Simulation summary

[r2SCAN+rVV10] Ge(100)-(2×1):H,SH in which every dimer carries one SH and one H and every SH sits on the same side of the row, etch step (*Ge)2(*GeH)Ge(SH) + H2O(g) → (*Ge)2(*GeH)Ge(OH) + H2S(g) (H2O replacing SH), site Ge, bonds at the start: S 2.26 Å, Ge 2.45 Å, Ge 2.46 Å, Ge 2.50 Å, 1.28 nm² cell: Ge-O distance at the transition state (a bond that the reaction forms) = 2.08 Å, S-H distance at the transition state (a bond that the reaction forms) = 2.10 Å, O-H distance at the transition state (a bond that the reaction breaks) = 1.00 Å, Ge-S distance at the transition state (a bond that the reaction breaks) = 2.86 Å, lower bound on the transition state's imaginary frequency = 155 cm-1